DFT results

tetragonal Ba<sub>2</sub>TiSnO<sub>6</sub> (P4/mmm), +3.6% shear deformation between [001] and [110] by r²SCAN => mean electron mass 0.40 electron masses
monoclinic Cd<sub>5</sub>Be<sub>3</sub>S<sub>7</sub>Te (Cm), uniaxial [010] strain of -3%, laterally clamped by GGA-PBEsol => mean electron mass 0.20 electron masses
CO2-III (Cmce), at 2 GPa by HISS => mean electron mass 0.73 electron masses
SnGeSi2O8 (Pm), on the lattice of TiGeSi2O8 by GGA-PBEsol => mean electron mass 0.38 electron masses
rhombohedral ZnIn<sub>4</sub>As<sub>4</sub>S (R3m) by EV93 => mean electron mass 0.04 electron masses
rhombohedral ZnAl<sub>4</sub>As<sub>4</sub>S (R3m), -1.2% equibiaxial strain in (0001) by MS2 => mean electron mass 0.34 electron masses
YGaN2 (P3m1) by GGA-PBEsol => mean electron mass 0.21 electron masses
triclinic C<sub>22</sub>H<sub>18</sub>O<sub>2</sub> (P-1), pressurized to 1 GPa by HSE06+D3(BJ) (remark: doubtful: the cell isn't fully relaxed) => mean electron mass 8.34 electron masses
Mg2ZnHgSSe3 (Pm), at 2 GPa by LMBJ => mean electron mass 0.21 electron masses
rhombohedral CuGaSi<sub>2</sub>O<sub>6</sub> (R3) by GLLB-SC => mean electron mass 0.39 electron masses
triclinic Hg<sub>2</sub>SiTe<sub>4</sub> (P1) by TM (remark: doubtful) => mean electron mass 0.20 electron masses
rhombohedral yttrium oxyiodide (YOI) (R-3m), (0001) in-plane biaxial strain of +2.4%, no out-of-plane cell relaxation by rev-vdW-DF2 => mean electron mass 1.30 electron masses
Cu2SiSeS2 (Cc) by AM05 => mean electron mass 0.17 electron masses
brannerite-type ZnV2O6 (C2/m), +2% uniaxial strain along [001] by r²SCAN (remark: doubtful) => mean electron mass 1.92 electron masses
monoclinic ordered In<sub>0.1</sub>Ga<sub>0.1</sub>Al<sub>0.8</sub>As<sub>0.4</sub>P<sub>0.6</sub> (Pm), +1.5% equibiaxial strain in (001) by r²SCAN (remark: doubtful) => mean electron mass 0.34 electron masses
trigonal silicon carbide (SiC) (P3m1), (11-20) in-plane biaxial strain of +2%, no out-of-plane cell relaxation by revTPSS => mean electron mass 0.34 electron masses [measured: unstrained SiC (α, wurtzite, P63mc): electron mass = 0.6 m_e]
monoclinic C<sub>2</sub>H<sub>4</sub>N<sub>2</sub>Se<sub>2</sub> (P2<sub>1</sub>/c) by r²SCAN+D3(BJ) => mean electron mass 1.12 electron masses
tetragonal LiAgSn<sub>2</sub>Te<sub>2</sub>F<sub>2</sub> (P-4m2) by GGA-PBEsol => mean electron mass 0.23 electron masses
rhombohedral Sc<sub>2</sub>CF<sub>2</sub> (R-3m), +2.25% shear deformation between [11-20] and [0001] by r²SCAN+D3(BJ) (remark: doubtful) => mean electron mass 0.68 electron masses
trigonal ordered Ga<sub>0.5</sub>Al<sub>0.5</sub>P<sub>0.25</sub>As<sub>0.75</sub> (P3m1), under uniaxial strain of +2% in the [0001] direction by HSE => mean electron mass 0.32 electron masses
tetragonal CuGaCl<sub>4</sub> (I-4) by GGA-PBEsol => mean electron mass 0.51 electron masses
Li2InScSSe3 (P1) by r²SCAN => mean electron mass 0.80 electron masses
monoclinic C<sub>4</sub>H<sub>4</sub>N<sub>8</sub>O<sub>2</sub> (P2<sub>1</sub>/c), uniaxial [001] strain of +2.4%, laterally clamped by r²SCAN+D3(BJ) (remark: doubtful) => mean electron mass 5.47 electron masses
C12H14N4O6Hg (P-1) by HSE06+D3(BJ) => mean electron mass 1.53 electron masses
triclinic iodine trichloride (ICl<sub>3</sub>) (P-1), pressurized to 1.5 GPa by rev-vdW-DF2 => mean electron mass 0.48 electron masses
trigonal ordered Cd<sub>0.5</sub>Mg<sub>0.5</sub>Se<sub>0.25</sub>Te<sub>0.75</sub> (P3m1) by r²SCAN => mean electron mass 0.15 electron masses
monoclinic Ba<sub>2</sub>SnTe<sub>3</sub> (C2/c) by GGA-PBEsol (remark: doubtful) => mean electron mass 0.52 electron masses
triclinic C<sub>10</sub>H<sub>4</sub>Cl<sub>2</sub>N<sub>2</sub>S (P-1) by r²SCAN (remark: doubtful) => mean electron mass 3.09 electron masses
Sr4CaS5 (I4/mmm) by r²SCAN (remark: doubtful) => mean electron mass 0.42 electron masses
triclinic C<sub>12</sub>H<sub>10</sub>Cl<sub>2</sub>HgN<sub>2</sub>O<sub>4</sub> (P-1), -4.5% equibiaxial strain in (001) by DFT-LDA => mean electron mass 4.27 electron masses
2H-molybdenum ditelluride (P6<sub>3</sub>/mmc) by SCAN => mean electron mass 0.50 electron masses
C4H6N4O3S2 (P-1) by DFT-LDA => mean electron mass 3.10 electron masses